At the GGA-PBE level, tetragonal CdRb₂I₂Cl₂ (I4/mmm) (remark: doubtful) shows a reciprocal of the direction-averaged inverse hole effective mass of 1.486 m_0.
At the GGA-PBEsol level, orthorhombic WTiSi₄ (F222) shows a density of states within about 0.4 eV of the Fermi energy of 0.337 states/eV per atom.
At the GGA-PBE level, tetragonal Al₅Ni₄Pt (P4/mmm) shows a density of states within about 0.2 eV of the Fermi energy of 0.414 states/eV per atom.
According to GGA-PBE, the (010) surface of CrTaO4 (Cmmm) (9.8 Å film) (remark: doubtful: it includes the strain energy of another functional's geometry) has a surface formation energy of 0.58 J/m².
According to r2SCAN+D3(BJ), trigonal Al₂GaAs₃ (P3m1) has a calculated largest energy gap near the Fermi level of 1.693 eV and a calculated highest occupied to lowest unoccupied eigenvalue gap of 1.693 eV.
According to r2SCAN+D3(BJ)-ATM, the point defect B_C (next to 2 Hf and 4 Ta) in cubic Ta₃HfC₄ (Pm-3m) (1-in-16 replacement) (remark: doubtful) has a density of states within about 0.4 eV of the Fermi energy of 0.287 states/eV per atom.
According to GGA-PBEsol, the (11-20) face of δ1-MoN (8.5 Å thick layer) has a surface formation energy of 2.24 J/m².
According to GGA-PBE, the (100) face of rutile-type WO₂ (5.0 Å thick layer) has an electron work function of 6.18 eV. In experiments on WO2 (P21/c), the work function is 4.95 eV.
According to SevenNet-l3i5 (machine-learned potential), a neutral O vacancy (next to 1 Al, 2 Ga and 1 Mg) in MgGaAlO4 (Imma) (28-atom cell, from the pure elements) has an energy of formation of 6.05 eV.
According to GGA-PBE, hexagonal LiS (P6₃/mmc) has a reciprocal of the direction-averaged inverse hole effective mass of 0.887 m_0 and a highest Γ-point phonon frequency of the simulation cell of 447.6 cm^-1.
According to GGA-PBEsol, the point defect O_N in rhombohedral Ga₂NP (R3m) (1-in-7 replacement) (remark: doubtful: the cells may differ in a second way, such as a distortion that only some of them made, so their differences needn't come from the stated change) has a mean dopant-site bond length (CN = 4) of 2.307 Å.
At the GGA-PBE level, the (001) face of orthorhombic Ni₃Fe₂ (Immm) (6.3 Å thick layer) shows a magnetic moment per atom of 1.57 μB/atom.